Pt2Al3 in P-3m1, no. 164, zinc replacing platinum (Zn_Pt), 5.56% Zn substitution
functional: r2SCAN
density of states N(E) averaged over approximately EF ± 0.4 eV: 0.164 states/eV per atom

V6CrMo3Al2 in I4mm, no. 107
functional: PBEsol
density of states N(E) averaged over approximately EF ± 0.4 eV: 0.883 states/eV per atom
isotropic shear modulus μ (Hill approximation): 75.49 GPa
Hill Young's modulus EH: 200.8 GPa
highest zone-center phonon frequency of the computed cell: 364.0 cm^-1
mixing enthalpy with respect to P4/mmm V3Cr2Al and P4/mmm V3Mo2Al: 12.88 meV atom⁻¹
Poisson's ratio from the Hill-averaged bulk and shear moduli: 0.330

CaPd2Sn in P63/mmc, neutral Ca vacancy, 32-atom cell
functional: r2SCAN+rVV10
density of states N(E) averaged over approximately EF ± 0.4 eV: 0.470 states/eV per atom

Ta3B2 in P4/mbm, no. 127, selenium replacing boron (Se_B), 1 of 12 replaced
functional: r2SCAN
density of states N(E) averaged over approximately EF ± 0.4 eV: 0.236 states/eV per atom

Ta4VC5 in I4/mmm, no. 139
functional: HSE06
density of states N(E) averaged over approximately EF ± 0.4 eV: 0.335 states/eV per atom

Ta4AlC3 in P63/mmc, Cl substituting for C (site 1 of 2), 4.17% Cl
functional: PBEsol
density of states N(E) averaged over approximately EF ± 0.4 eV: 0.325 states/eV per atom

T′-La2CuO4 in I4/mmm, Co substituting for Cu, 1 in 5
functional: vdW-DF-C09
density of states N(E) averaged over approximately EF ± 0.4 eV: 0.226 states/eV per atom
DOS spin polarization near EF: -52.62 %
total spin magnetic moment of the cell: 2.629 Bohr magnetons
largest single-site spin moment (m_max): 1.862 Bohr magnetons

hexagonal Sb2Te, tin replacing antimony (Sn_Sb) (site 1 of 3), 1 of 24 replaced
functional: HISS
density of states N(E) averaged over approximately EF ± 0.4 eV: 0.119 states/eV per atom

MgAgBi in P4/nmm, S substituting for Bi, 1 in 8
functional: r2SCAN
density of states N(E) averaged over approximately EF ± 0.4 eV: 0.236 states/eV per atom

L12 TiPt3 in Pm-3m, no. 221, indium replacing platinum (In_Pt), 16.7% In substitution
functional: r2SCAN
remark: doubtful: the average over energy may be far from the value at the Fermi level itself, and can even change the other way
density of states N(E) averaged over approximately EF ± 0.4 eV: 0.940 states/eV per atom

Sr3CoZnO6 in R-3c, no. 167, indium replacing zinc (In_Zn), 1 of 4 replaced
functional: r2SCAN
remark: doubtful: the run may have ended in a false, metastable or unconverged electronic or spin state
density of states N(E) averaged over approximately EF ± 0.4 eV: 0.268 states/eV per atom
DOS spin polarization near EF: -90.46 %

Au5Cu4Al in P4/mmm, no. 123
functional: r2SCAN+SOC
density of states N(E) averaged over approximately EF ± 0.4 eV: 0.278 states/eV per atom

AuAg2 in Fddd, no. 70, palladium replacing gold (Pd_Au), 1 of 8 replaced
functional: rev-vdW-DF2
density of states N(E) averaged over approximately EF ± 0.4 eV: 0.306 states/eV per atom

Y3Au2Zn3 in Cmcm, no. 63
functional: TASK
density of states N(E) averaged over approximately EF ± 0.4 eV: 0.626 states/eV per atom

FeCo3B4 in Pm, no. 6, neutral cobalt vacancy defect (v_Co) (site 2 of 3), periodic cell with 32 atoms
functional: r2SCAN
density of states N(E) averaged over approximately EF ± 0.4 eV: 0.406 states/eV per atom
DOS spin polarization near EF: -20.94 %
total spin magnetic moment of the cell: 3.706 Bohr magnetons
largest single-site spin moment (m_max): 1.664 Bohr magnetons

BaCuO2 in P3_121, no. 152, neutral helium interstitial (He_i), periodic cell with 36 atoms
functional: mBEEF
density of states N(E) averaged over approximately EF ± 0.4 eV: 0.487 states/eV per atom

Ti4C3N in Pm-3m, no. 221, phosphorus replacing nitrogen (P_N), 1 of 4 replaced
functional: PBEsol
density of states N(E) averaged over approximately EF ± 0.4 eV: 0.268 states/eV per atom

MgLaSn in I4/mmm, neutral O interstitial, 30-atom cell
functional: PBEsol
remark: doubtful: the average over energy may be far from the value at the Fermi level itself, and can even change the other way
density of states N(E) averaged over approximately EF ± 0.4 eV: 0.497 states/eV per atom

Sc10Ge3Te3 in P-62m, no. 189, neutral antisite scandium on the tellurium sublattice (Sc_Te), periodic cell with 32 atoms
functional: rev-vdW-DF2
density of states N(E) averaged over approximately EF ± 0.4 eV: 0.932 states/eV per atom

SrMgSi4 in P6/mmm, no. 191
functional: WC
density of states N(E) averaged over approximately EF ± 0.4 eV: 0.442 states/eV per atom

InGa3AsSb3 in Cm, no. 8
functional: LDA
density of states N(E) averaged over approximately EF ± 0.4 eV: 0.404 states/eV per atom

Hf4TaNb2C7 in Cm, no. 8
functional: LDA+SOC
density of states N(E) averaged over approximately EF ± 0.4 eV: 0.278 states/eV per atom

RuGa2Al6 in P31m, no. 157, neutral gallium vacancy defect (v_Ga), periodic cell with 27 atoms
functional: TPSS
density of states N(E) averaged over approximately EF ± 0.4 eV: 0.354 states/eV per atom

AuIn3SnSb in Pmm2, no. 25, gallium replacing tin (Ga_Sn), 1 of 4 replaced
functional: r2SCAN
density of states N(E) averaged over approximately EF ± 0.4 eV: 0.423 states/eV per atom